Computed values

At the LDA level, GaKPH in #156 shows a softest optical mode frequency at q = 0 (negative if unstable) of 115.9 cm-1, a mean high-frequency relative permittivity of 6.796, an isotropically averaged refractive index n(λ → ∞) of 2.607 and a refractive index difference ne − no of -0.553.

At the GW (G₀W₀@HSE06) level, Mg4SSe3 in #8 shows a calculated band gap of 4.74 eV.

At the r2SCAN level, MgO in P3m1 (on the lattice of ZnO) shows a softest optical mode frequency at q = 0 (negative if unstable) of 84.73 cm-1.

According to r2SCAN+D3(BJ)-ATM, K2GeCl6 in I4/m has an E_form of -1.66 eV atom⁻¹.